Relaxed structures from a DFT study of interstitial Cl at the Lomer edge dislocation in Ge (Fd-3m)

They can include metastable forms and reference structures, such as a clean host or a free molecule. Learned potentials proposed many of the starting structures, and made any amorphous part.

The defect in the dipole's cell (ClGe560, charge -1), relaxed in r2SCAN:
561
Lattice="19.962 -20.1924 -2.0262 19.9653 20.1924 1.9898 0 0 16.0607" pbc="T T T"
Cl 26.49 -0.389 -0.054
Ge 20.052 -18.036 -0.018
Ge 18.173 -16.551 -0.018
Ge 22.157 -16.592 -0.021
Ge 20.496 -12.27 -0.018
Ge 24.509 -12.275 -0.022
Ge 16.592 -12.208 -0.014
Ge 12.652 -12.097 -0.014
Ge 26.578 -10.852 -0.024
Ge 10.641 -10.768 -0.011
Ge 14.659 -10.772 -0.015
Ge 18.566 -10.791 -0.016
Ge 22.509 -10.822 -0.021
Ge 8.654 -6.774 -0.009
Ge 12.651 -6.772 -0.012
Ge 16.532 -6.606 -0.014
Ge 20.414 -6.49 -0.018
Ge 24.451 -6.451 -0.023
Ge 28.583 -6.337 -0.027
Ge 32.694 -6.349 -0.031
Ge 10.652 -5.476 -0.01
Ge 6.789 -5.266 -0.008
Ge 14.517 -5.264 -0.012
Ge 18.373 -5.056 -0.016
Ge 22.358 -5.031 -0.019
Ge 26.442 -4.969 -0.023
Ge 34.83 -4.963 -0.033
Ge 30.659 -4.837 -0.029
Ge 9.398 -1.317 -0.01
Ge 11.885 -1.313 -0.011
Ge 28.729 -0.968 -0.027
Ge 5.642 -0.822 -0.004
Ge 15.613 -0.825 -0.015
Ge 19.558 -0.756 -0.018
Ge 1.613 -0.746 -0.002
Ge 23.4 -0.699 -0.02
Ge 37.506 -0.694 -0.037
Ge 33.396 -0.565 -0.033
Ge 19.689 -19.444 1.99
Ge 22.339 -15.158 1.987
Ge 18.359 -15.132 1.991
Ge 20.399 -13.698 1.989
Ge 24.431 -13.741 1.985
Ge 16.526 -13.575 1.998
Ge 10.647 -9.43 1.997
Ge 14.666 -9.428 1.993
Ge 18.571 -9.395 1.992
Ge 22.514 -9.368 1.986
Ge 26.581 -9.352 1.983
Ge 30.616 -9.349 1.982
Ge 8.634 -8.105 1.999
Ge 12.661 -8.105 1.995
Ge 16.593 -7.981 1.993
Ge 20.504 -7.918 1.99
Ge 24.52 -7.919 1.983
Ge 28.599 -7.84 1.985
Ge 10.653 -4.175 1.998
Ge 6.876 -3.905 2
Ge 14.431 -3.902 1.996
Ge 18.185 -3.64 1.993
Ge 22.17 -3.598 1.983
Ge 26.317 -3.485 1.962
Ge 34.976 -3.502 1.976
Ge 30.744 -3.385 2.04
Ge 8.878 -2.602 2
Ge 12.425 -2.6 1.997
Ge 5.199 -2.22 2.003
Ge 16.108 -2.214 1.992
Ge 20.056 -2.14 1.987
Ge 24.064 -2.068 1.981
Ge 37.163 -2.112 1.972
Ge 33.013 -1.985 1.987
Ge 8.279 1.969 2.002
Ge 13.003 1.973 1.998
Ge 4.11 2.111 2.006
Ge 17.143 2.125 1.995
Ge 21.11 2.197 2.011
Ge 36.062 2.22 1.974
Ge 28.804 2.531 1.988
Ge 32.394 2.632 2.003
Ge 10.642 3.242 2
Ge 6.307 3.493 2.002
Ge 14.963 3.51 1.995
Ge 19.034 3.644 1.998
Ge 22.932 3.759 2.028
Ge 26.811 3.885 1.96
Ge 34.399 3.923 1.989
Ge 30.564 4.144 1.975
Ge 8.624 7.821 2
Ge 12.665 7.824 1.997
Ge 16.735 7.931 1.994
Ge 20.734 7.951 1.994
Ge 24.657 7.985 1.986
Ge 28.591 8.102 1.982
Ge 10.648 9.33 1.999
Ge 14.675 9.347 1.996
Ge 18.73 9.392 1.992
Ge 22.683 9.405 1.987
Ge 26.586 9.426 1.983
Ge 24.742 13.585 1.983
Ge 16.836 13.74 1.992
Ge 20.866 13.702 1.988
Ge 22.905 15.135 1.986
Ge 18.927 15.159 1.989
Ge 28.478 -2.163 2.102
Ge 24.977 2.372 2.119
Ge 20.052 -18.036 3.997
Ge 22.157 -16.592 3.994
Ge 18.175 -16.549 3.998
Ge 20.497 -12.269 3.997
Ge 24.509 -12.275 3.992
Ge 16.594 -12.205 4.004
Ge 12.653 -12.097 3.999
Ge 26.578 -10.853 3.991
Ge 14.659 -10.772 3.999
Ge 18.568 -10.788 4.001
Ge 22.51 -10.821 3.994
Ge 8.654 -6.774 4.007
Ge 12.651 -6.774 4.004
Ge 16.53 -6.609 4.002
Ge 20.414 -6.489 3.995
Ge 24.448 -6.449 3.985
Ge 32.699 -6.358 4.009
Ge 28.571 -6.328 3.992
Ge 10.652 -5.477 4.006
Ge 6.789 -5.266 4.008
Ge 14.517 -5.266 4.003
Ge 18.371 -5.059 4
Ge 22.357 -5.028 3.993
Ge 34.828 -4.96 3.987
Ge 26.423 -4.947 3.983
Ge 30.666 -4.86 4.041
Ge 9.407 -1.312 4.006
Ge 11.9 -1.31 4.005
Ge 5.643 -0.822 4.011
Ge 15.659 -0.82 4.001
Ge 1.611 -0.746 4.013
Ge 19.678 -0.742 3.997
Ge 23.684 -0.692 3.998
Ge 37.501 -0.693 3.98
Ge 27.862 -0.593 3.97
Ge 33.4 -0.558 3.991
Ge 7.872 0.553 4.009
Ge 13.43 0.559 4.003
Ge 3.766 0.694 4.013
Ge 17.526 0.71 3.997
Ge 21.543 0.776 3.998
Ge 25.571 0.813 3.983
Ge 35.625 0.824 3.983
Ge 29.374 1.286 4.007
Ge 31.866 1.309 3.987
Ge 10.643 4.775 4.007
Ge 6.44 4.955 4.01
Ge 14.838 4.965 4.004
Ge 18.877 5.062 4.007
Ge 22.825 5.129 4.04
Ge 26.74 5.25 3.981
Ge 34.48 5.277 3.994
Ge 30.592 5.461 3.981
Ge 8.597 6.306 4.009
Ge 12.688 6.312 4.006
Ge 16.799 6.474 4.005
Ge 20.801 6.545 4.015
Ge 24.724 6.605 3.988
Ge 28.599 6.768 3.988
Ge 32.595 6.759 3.98
Ge 14.689 10.84 4.006
Ge 18.746 10.838 4.001
Ge 22.694 10.799 3.994
Ge 26.594 10.767 3.991
Ge 24.669 12.214 3.992
Ge 12.684 12.345 4.011
Ge 16.748 12.28 4.002
Ge 20.764 12.277 3.996
Ge 19.114 16.592 3.998
Ge 23.092 16.553 3.994
Ge 21.215 18.038 3.995
Ge 19.688 -19.444 6.004
Ge 22.34 -15.157 6.002
Ge 18.361 -15.13 6.006
Ge 20.401 -13.696 6.004
Ge 24.432 -13.741 6
Ge 16.521 -13.582 6.009
Ge 10.648 -9.432 6.013
Ge 14.664 -9.431 6.01
Ge 18.573 -9.391 6.007
Ge 22.514 -9.366 6
Ge 26.578 -9.352 5.998
Ge 30.612 -9.348 5.997
Ge 8.636 -8.105 6.015
Ge 12.661 -8.106 6.011
Ge 16.592 -7.983 6.009
Ge 20.505 -7.915 6.004
Ge 24.519 -7.916 5.997
Ge 28.592 -7.839 5.999
Ge 10.655 -4.174 6.013
Ge 6.879 -3.903 6.015
Ge 14.435 -3.901 6.011
Ge 18.191 -3.64 6.006
Ge 22.168 -3.603 6.002
Ge 26.268 -3.506 6
Ge 34.958 -3.495 5.992
Ge 30.623 -3.262 6.001
Ge 8.882 -2.599 6.014
Ge 12.428 -2.601 6.012
Ge 5.199 -2.219 6.018
Ge 16.116 -2.217 6.008
Ge 20.067 -2.148 6.003
Ge 24.079 -2.107 6.002
Ge 37.153 -2.111 5.987
Ge 28.24 -1.987 5.998
Ge 32.984 -1.978 5.994
Ge 8.281 1.97 6.017
Ge 13.018 1.97 6.011
Ge 4.111 2.111 6.021
Ge 17.174 2.118 6.005
Ge 21.173 2.167 6.008
Ge 25.128 2.22 5.994
Ge 36.066 2.222 5.991
Ge 28.823 2.591 6
Ge 32.379 2.599 5.997
Ge 10.649 3.239 6.014
Ge 6.308 3.492 6.017
Ge 14.983 3.504 6.01
Ge 19.077 3.621 6.006
Ge 23.05 3.657 6.004
Ge 26.816 3.894 5.994
Ge 34.384 3.903 5.994
Ge 30.597 4.165 5.994
Ge 8.625 7.821 6.016
Ge 12.667 7.823 6.013
Ge 16.739 7.931 6.011
Ge 20.735 7.956 6.018
Ge 24.665 7.98 5.997
Ge 28.592 8.1 5.997
Ge 10.649 9.328 6.016
Ge 14.677 9.344 6.014
Ge 18.731 9.395 6.012
Ge 22.69 9.402 6
Ge 26.589 9.427 5.999
Ge 30.607 9.423 5.994
Ge 24.742 13.585 5.999
Ge 16.833 13.744 6.009
Ge 20.867 13.703 6.005
Ge 22.905 15.136 6.001
Ge 18.926 15.159 6.006
Ge 20.052 -18.036 8.012
Ge 22.157 -16.591 8.009
Ge 18.175 -16.548 8.012
Ge 20.498 -12.267 8.012
Ge 24.508 -12.275 8.008
Ge 16.595 -12.205 8.012
Ge 12.652 -12.098 8.022
Ge 26.576 -10.853 8.005
Ge 14.659 -10.772 8.019
Ge 18.569 -10.787 8.013
Ge 22.512 -10.818 8.01
Ge 8.654 -6.774 8.022
Ge 12.651 -6.773 8.018
Ge 16.53 -6.608 8.016
Ge 20.412 -6.49 8.013
Ge 24.44 -6.459 8.008
Ge 28.564 -6.324 8.004
Ge 32.668 -6.328 7.999
Ge 10.652 -5.476 8.021
Ge 6.789 -5.265 8.022
Ge 14.517 -5.265 8.018
Ge 18.372 -5.058 8.015
Ge 22.355 -5.032 8.011
Ge 26.413 -4.966 8.007
Ge 34.817 -4.959 7.997
Ge 30.621 -4.8 8.002
Ge 9.409 -1.311 8.021
Ge 11.902 -1.31 8.02
Ge 5.643 -0.822 8.026
Ge 15.665 -0.822 8.015
Ge 1.611 -0.746 8.028
Ge 19.687 -0.749 8.012
Ge 23.712 -0.698 8.011
Ge 37.498 -0.693 7.994
Ge 27.819 -0.566 8.005
Ge 33.392 -0.557 7.998
Ge 7.872 0.553 8.024
Ge 13.436 0.557 8.018
Ge 3.766 0.693 8.028
Ge 17.536 0.704 8.011
Ge 21.56 0.759 8.01
Ge 25.584 0.825 8.007
Ge 35.621 0.823 7.997
Ge 29.357 1.297 8.002
Ge 31.852 1.306 8.001
Ge 10.647 4.774 8.021
Ge 6.441 4.955 8.025
Ge 14.847 4.962 8.015
Ge 18.897 5.049 8.011
Ge 22.871 5.074 8.007
Ge 26.734 5.26 8.004
Ge 34.473 5.266 8
Ge 30.603 5.47 8.002
Ge 8.598 6.305 8.023
Ge 12.694 6.309 8.019
Ge 16.814 6.464 8.013
Ge 20.834 6.513 8.01
Ge 24.723 6.608 8.006
Ge 28.603 6.765 8.004
Ge 32.602 6.767 8
Ge 14.692 10.834 8.025
Ge 18.742 10.846 8.013
Ge 22.699 10.797 8.008
Ge 26.595 10.768 8.006
Ge 24.67 12.215 8.007
Ge 12.687 12.334 8.034
Ge 16.744 12.284 8.016
Ge 20.767 12.275 8.011
Ge 19.108 16.594 8.013
Ge 23.09 16.553 8.01
Ge 21.212 18.039 8.011
Ge 19.689 -19.444 10.019
Ge 22.339 -15.157 10.017
Ge 18.36 -15.131 10.021
Ge 20.4 -13.697 10.019
Ge 24.431 -13.741 10.015
Ge 16.527 -13.574 10.019
Ge 10.647 -9.431 10.027
Ge 14.666 -9.429 10.025
Ge 18.571 -9.394 10.023
Ge 22.514 -9.367 10.02
Ge 26.578 -9.353 10.013
Ge 30.612 -9.349 10.007
Ge 8.634 -8.105 10.029
Ge 12.661 -8.106 10.026
Ge 16.593 -7.981 10.024
Ge 20.504 -7.917 10.022
Ge 24.519 -7.916 10.02
Ge 28.592 -7.84 10.009
Ge 10.655 -4.174 10.028
Ge 6.878 -3.903 10.03
Ge 14.435 -3.901 10.025
Ge 18.19 -3.64 10.022
Ge 22.167 -3.602 10.019
Ge 26.268 -3.506 10.014
Ge 34.957 -3.496 10.003
Ge 30.624 -3.263 10.003
Ge 8.882 -2.599 10.028
Ge 12.428 -2.6 10.027
Ge 5.199 -2.219 10.033
Ge 16.115 -2.217 10.024
Ge 20.066 -2.147 10.022
Ge 24.078 -2.107 10.021
Ge 37.154 -2.112 10
Ge 28.24 -1.987 10.013
Ge 32.984 -1.978 10.002
Ge 8.281 1.97 10.031
Ge 13.019 1.971 10.024
Ge 4.111 2.111 10.036
Ge 17.175 2.117 10.016
Ge 21.174 2.167 10.011
Ge 25.128 2.22 10.019
Ge 36.066 2.222 10.003
Ge 28.823 2.591 10.005
Ge 32.379 2.599 10.006
Ge 10.649 3.239 10.028
Ge 6.308 3.493 10.032
Ge 14.984 3.503 10.021
Ge 19.079 3.621 10.017
Ge 23.05 3.657 10.011
Ge 26.817 3.894 10.013
Ge 34.384 3.903 10.006
Ge 30.597 4.165 10.01
Ge 8.623 7.82 10.03
Ge 12.666 7.821 10.025
Ge 16.742 7.924 10.018
Ge 20.735 7.956 10.002
Ge 24.666 7.979 10.015
Ge 28.591 8.1 10.01
Ge 10.646 9.326 10.028
Ge 14.682 9.334 10.023
Ge 18.731 9.394 10.012
Ge 22.69 9.401 10.015
Ge 26.589 9.426 10.012
Ge 30.607 9.423 10.01
Ge 24.742 13.586 10.014
Ge 16.827 13.746 10.023
Ge 20.864 13.704 10.018
Ge 22.903 15.136 10.016
Ge 18.922 15.16 10.019
Ge 20.052 -18.035 12.027
Ge 18.173 -16.551 12.028
Ge 22.157 -16.591 12.024
Ge 20.496 -12.269 12.028
Ge 24.508 -12.275 12.023
Ge 16.592 -12.208 12.031
Ge 12.653 -12.096 12.036
Ge 26.578 -10.853 12.02
Ge 10.641 -10.768 12.036
Ge 14.659 -10.771 12.033
Ge 18.566 -10.79 12.03
Ge 22.51 -10.821 12.026
Ge 8.653 -6.774 12.037
Ge 12.651 -6.773 12.033
Ge 16.531 -6.608 12.031
Ge 20.413 -6.49 12.029
Ge 24.448 -6.45 12.03
Ge 32.699 -6.36 11.99
Ge 28.572 -6.328 12.016
Ge 10.652 -5.477 12.035
Ge 6.788 -5.266 12.036
Ge 14.517 -5.265 12.032
Ge 18.371 -5.058 12.029
Ge 22.356 -5.029 12.03
Ge 34.829 -4.963 12.006
Ge 26.423 -4.948 12.032
Ge 30.667 -4.862 11.961
Ge 9.407 -1.312 12.036
Ge 11.899 -1.31 12.034
Ge 5.643 -0.822 12.041
Ge 15.659 -0.82 12.03
Ge 1.611 -0.746 12.043
Ge 19.678 -0.742 12.027
Ge 23.683 -0.691 12.023
Ge 37.501 -0.693 12.008
Ge 27.861 -0.593 12.041
Ge 33.399 -0.558 12.005
Ge 7.871 0.553 12.039
Ge 13.43 0.559 12.032
Ge 3.766 0.693 12.043
Ge 17.526 0.71 12.026
Ge 21.543 0.777 12.022
Ge 25.571 0.815 12.031
Ge 35.625 0.823 12.01
Ge 29.374 1.286 11.998
Ge 31.866 1.309 12.016
Ge 10.643 4.774 12.034
Ge 6.44 4.955 12.04
Ge 14.838 4.963 12.027
Ge 18.879 5.059 12.016
Ge 22.824 5.13 11.974
Ge 26.74 5.25 12.028
Ge 34.481 5.277 12.005
Ge 30.592 5.46 12.023
Ge 8.596 6.306 12.037
Ge 12.689 6.31 12.032
Ge 16.801 6.469 12.026
Ge 20.8 6.545 12.005
Ge 24.724 6.605 12.023
Ge 28.599 6.768 12.02
Ge 32.595 6.759 12.021
Ge 14.691 10.833 12.023
Ge 18.746 10.837 12.023
Ge 22.694 10.799 12.021
Ge 26.594 10.766 12.02
Ge 24.669 12.214 12.02
Ge 12.688 12.334 12.017
Ge 16.747 12.279 12.026
Ge 20.764 12.276 12.023
Ge 19.108 16.593 12.027
Ge 23.09 16.553 12.025
Ge 21.212 18.038 12.025
Ge 28.48 -2.166 13.908
Ge 24.974 2.374 13.897
Ge 19.692 -19.443 14.035
Ge 22.338 -15.158 14.033
Ge 18.358 -15.132 14.036
Ge 20.398 -13.698 14.034
Ge 24.43 -13.741 14.03
Ge 16.521 -13.579 14.039
Ge 10.647 -9.429 14.043
Ge 14.666 -9.428 14.04
Ge 18.571 -9.395 14.038
Ge 22.514 -9.368 14.034
Ge 26.581 -9.352 14.028
Ge 30.616 -9.35 14.022
Ge 8.634 -8.105 14.045
Ge 12.661 -8.105 14.041
Ge 16.594 -7.981 14.039
Ge 20.504 -7.918 14.036
Ge 24.52 -7.919 14.033
Ge 28.599 -7.842 14.023
Ge 10.653 -4.175 14.043
Ge 6.876 -3.905 14.044
Ge 14.431 -3.902 14.04
Ge 18.185 -3.64 14.035
Ge 22.169 -3.598 14.038
Ge 34.977 -3.504 14.018
Ge 30.746 -3.386 13.962
Ge 8.878 -2.602 14.041
Ge 12.425 -2.6 14.043
Ge 5.199 -2.22 14.048
Ge 16.107 -2.213 14.039
Ge 20.055 -2.14 14.038
Ge 24.062 -2.067 14.04
Ge 37.163 -2.113 14.015
Ge 33.013 -1.986 14.008
Ge 8.278 1.969 14.047
Ge 13.002 1.972 14.038
Ge 17.141 2.124 14.028
Ge 21.11 2.197 14.009
Ge 36.062 2.22 14.019
Ge 28.803 2.531 14.017
Ge 32.394 2.633 14
Ge 10.642 3.241 14.042
Ge 6.306 3.493 14.048
Ge 14.962 3.51 14.037
Ge 19.034 3.641 14.028
Ge 22.929 3.761 13.986
Ge 26.81 3.885 14.048
Ge 34.399 3.923 14.011
Ge 30.564 4.145 14.03
Ge 8.624 7.82 14.045
Ge 12.666 7.822 14.039
Ge 16.737 7.929 14.033
Ge 20.734 7.951 14.025
Ge 24.657 7.985 14.026
Ge 28.591 8.102 14.026
Ge 10.649 9.328 14.041
Ge 14.676 9.344 14.036
Ge 18.731 9.392 14.031
Ge 22.683 9.405 14.028
Ge 26.586 9.426 14.028
Ge 24.741 13.584 14.028
Ge 16.835 13.74 14.035
Ge 20.866 13.702 14.033
Ge 22.904 15.135 14.031
Ge 18.926 15.159 14.034
Ge 26.317 -3.485 14.051
Ge 4.11 2.111 14.051
Ge 13.403 0.562 16.048
Ge 17.457 0.716 16.042
Ge 21.353 0.817 16.042
Ge 35.626 0.815 16.026
Ge 24.781 1.258 16.039
Ge 29.496 1.313 16.032
Ge 31.954 1.375 16.032
Ge 14.835 4.966 16.046
Ge 18.874 5.062 16.041
Ge 22.827 5.118 16.038
Ge 26.725 5.272 16.035
Ge 34.474 5.27 16.03
Ge 30.591 5.457 16.033
Ge 12.686 6.314 16.049
Ge 16.797 6.475 16.045
Ge 20.801 6.541 16.041
Ge 24.709 6.616 16.036
Ge 28.601 6.77 16.034
Ge 32.593 6.758 16.031
Ge 14.689 10.838 16.044
Ge 18.747 10.835 16.042
Ge 22.694 10.798 16.038
Ge 26.593 10.767 16.036
Ge 24.668 12.214 16.036
Ge 12.684 12.344 16.042
Ge 16.748 12.278 16.043
Ge 20.764 12.276 16.04
Ge 19.114 16.591 16.042
Ge 23.092 16.552 16.04
Ge 21.215 18.038 16.04
Ge 7.87 0.553 16.055
Ge 3.766 0.694 16.059
Ge 10.642 4.774 16.051
Ge 6.44 4.955 16.056
Ge 8.596 6.306 16.053
